{"compound": "Ni6Y2B (111)", "space_group": "Fm-3m", "system": "17.8 Å thin film", "method": "DFT (r2SCAN)", "mean distance to the closest neighbouring atom [angstrom]": 2.166, "film thickness t from the outermost nuclear positions [angstrom]": 16.21, "separation of the closest pair of atoms [angstrom]": 1.970}
{"compound": "yttrium fluoride (0001)", "space_group": "P-3c1", "system": "10.4 Å thin film", "method": "hybrid DFT (HSE06)", "mean distance to the closest neighbouring atom [angstrom]": 2.280, "film thickness t from the outermost nuclear positions [angstrom]": 9.192, "separation of the closest pair of atoms [angstrom]": 2.224}
{"compound": "Ti2CoS4 (001)", "space_group": "C2/m", "system": "10.2 Å thin film", "method": "DFT (r2SCAN)", "mean distance to the closest neighbouring atom [angstrom]": 2.290, "film thickness t from the outermost nuclear positions [angstrom]": 9.649, "separation of the closest pair of atoms [angstrom]": 2.200}
{"compound": "FePd2Ni6", "space_group": "C2/m", "system": "(001) surface, 10.8 Å film", "method": "DFT (r2SCAN)", "mean distance to the closest neighbouring atom [angstrom]": 2.435, "film thickness t from the outermost nuclear positions [angstrom]": 9.187, "separation of the closest pair of atoms [angstrom]": 2.363}
{"compound": "CeAgGe", "space_group": "P63mc", "system": "(11-20) surface, 9.0 Å film", "method": "DFT-PBEsol", "mean distance to the closest neighbouring atom [angstrom]": 2.729, "film thickness t from the outermost nuclear positions [angstrom]": 6.926, "separation of the closest pair of atoms [angstrom]": 2.594}
{"compound": "magnesium cyanamide", "system": "(11-20)-oriented slab, ~8 Å thick, outermost Mg replaced by Ba", "method": "DFT-PBEsol", "mean distance to the closest neighbouring atom [angstrom]": 1.505, "vertical distance between the top and bottom atoms [angstrom]": 7.479, "shortest interatomic distance between a substituted site and the remainder of the film [angstrom]": 2.603}
{"compound": "RhMo (110)", "space_group": "P4/mmm", "system": "5.8 Å thin film", "method": "DFT (r2SCAN)", "mean distance to the closest neighbouring atom [angstrom]": 2.670, "film thickness t from the outermost nuclear positions [angstrom]": 3.704, "separation of the closest pair of atoms [angstrom]": 2.666}
{"compound": "AlZr2Si2", "system": "(100)-oriented slab, thickness t ≈ 8 Å (ordered-cell indices), Ga substitution at the outermost Al sites", "method": "DFT-PBEsol", "mean distance to the closest neighbouring atom [angstrom]": 2.584, "vertical distance between the top and bottom atoms [angstrom]": 6.268, "shortest interatomic distance between a substituted site and the remainder of the film [angstrom]": 2.612}
{"compound": "Nb2TaHfC4 (11-20)", "space_group": "R3m", "system": "6.3 Å thin film", "method": "DFT (r2SCAN)", "mean distance to the closest neighbouring atom [angstrom]": 2.113, "film thickness t from the outermost nuclear positions [angstrom]": 4.768, "separation of the closest pair of atoms [angstrom]": 2.056}
{"compound": "ordered Hg0.5Zn0.5Se (010)", "space_group": "Cm", "system": "8.3 Å thin film", "method": "hybrid DFT (HSE06)", "mean distance to the closest neighbouring atom [angstrom]": 2.470, "film thickness t from the outermost nuclear positions [angstrom]": 6.842, "separation of the closest pair of atoms [angstrom]": 2.404}
{"compound": "SnNi2Sb (11-20)", "space_group": "P-6m2", "system": "3.9 Å thin film", "method": "DFT (r2SCAN)", "mean distance to the closest neighbouring atom [angstrom]": 2.499, "film thickness t from the outermost nuclear positions [angstrom]": 2.825, "separation of the closest pair of atoms [angstrom]": 2.484}
{"compound": "Pt4Ni", "space_group": "I4/m", "system": "(110) surface, 4.3 Å film", "method": "DFT (r2SCAN)", "mean distance to the closest neighbouring atom [angstrom]": 2.582, "film thickness t from the outermost nuclear positions [angstrom]": 3.016, "separation of the closest pair of atoms [angstrom]": 2.571}
{"compound": "BiSnNi", "system": "(11-20)-oriented slab, thickness t ≈ 8 Å (ordered-cell indices), Sb substitution at the outermost Sn sites", "method": "DFT-PBEsol", "mean distance to the closest neighbouring atom [angstrom]": 2.568, "vertical distance between the top and bottom atoms [angstrom]": 6.615, "shortest interatomic distance between a substituted site and the remainder of the film [angstrom]": 2.479}
{"compound": "Al4CuCoRu2", "system": "(110)-oriented slab, ~8 Å thick, outermost Al replaced by Ag", "method": "DFT-PBEsol", "mean distance to the closest neighbouring atom [angstrom]": 2.519, "vertical distance between the top and bottom atoms [angstrom]": 8.321, "shortest interatomic distance between a substituted site and the remainder of the film [angstrom]": 2.632}
{"compound": "NbAgRb2S4", "system": "(010)-oriented slab, ~14 Å thick, outermost S replaced by O", "method": "DFT-PBEsol", "mean distance to the closest neighbouring atom [angstrom]": 2.426, "vertical distance between the top and bottom atoms [angstrom]": 11.32, "shortest interatomic distance between a substituted site and the remainder of the film [angstrom]": 1.804}
{"compound": "RbCo3O6", "space_group": "C2/m", "system": "(010) surface, 12.6 Å film", "method": "DFT-PBEsol", "mean distance to the closest neighbouring atom [angstrom]": 1.928, "film thickness t from the outermost nuclear positions [angstrom]": 11.08, "separation of the closest pair of atoms [angstrom]": 1.728}
{"compound": "barium", "system": "(0001)-oriented slab, ~14 Å thick, outermost Ba replaced by Eu", "method": "DFT-PBEsol", "mean distance to the closest neighbouring atom [angstrom]": 4.091, "vertical distance between the top and bottom atoms [angstrom]": 10.04, "shortest interatomic distance between a substituted site and the remainder of the film [angstrom]": 4.091}
{"compound": "CoTh", "system": "(001)-oriented slab, ~8 Å thick, outermost Co replaced by Ir", "method": "DFT-PBEsol", "mean distance to the closest neighbouring atom [angstrom]": 2.715, "vertical distance between the top and bottom atoms [angstrom]": 6.010, "shortest interatomic distance between a substituted site and the remainder of the film [angstrom]": 2.721}
{"compound": "Ga3RhY3Si2 (10-10)", "space_group": "P-62m", "system": "17.7 Å thin film", "method": "DFT (r2SCAN)", "mean distance to the closest neighbouring atom [angstrom]": 2.696, "film thickness t from the outermost nuclear positions [angstrom]": 16.60, "separation of the closest pair of atoms [angstrom]": 2.574}
{"compound": "Au2PtMg3 (110)", "space_group": "P4/mmm", "system": "11.2 Å thin film", "method": "DFT (r2SCAN)", "mean distance to the closest neighbouring atom [angstrom]": 2.732, "film thickness t from the outermost nuclear positions [angstrom]": 9.181, "separation of the closest pair of atoms [angstrom]": 2.603}
{"compound": "La2PTe (11-20)", "space_group": "R3m", "system": "8.5 Å thin film", "method": "DFT (r2SCAN)", "mean distance to the closest neighbouring atom [angstrom]": 2.911, "film thickness t from the outermost nuclear positions [angstrom]": 6.739, "separation of the closest pair of atoms [angstrom]": 2.800}
{"compound": "V2IrTe6", "space_group": "C2/m", "system": "(100) surface, 9.6 Å film", "method": "DFT (r2SCAN)", "mean distance to the closest neighbouring atom [angstrom]": 2.677, "film thickness t from the outermost nuclear positions [angstrom]": 8.734, "separation of the closest pair of atoms [angstrom]": 2.664}
{"compound": "Pd2B (110)", "space_group": "Pnnm", "system": "6.9 Å thin film", "method": "DFT (r2SCAN)", "mean distance to the closest neighbouring atom [angstrom]": 2.083, "film thickness t from the outermost nuclear positions [angstrom]": 5.956, "separation of the closest pair of atoms [angstrom]": 2.047}
{"compound": "AgScSe2 (10-10)", "space_group": "P-3m1", "system": "13.4 Å thin film", "method": "hybrid DFT (HSE06)", "mean distance to the closest neighbouring atom [angstrom]": 2.703, "film thickness t from the outermost nuclear positions [angstrom]": 12.29, "separation of the closest pair of atoms [angstrom]": 2.605}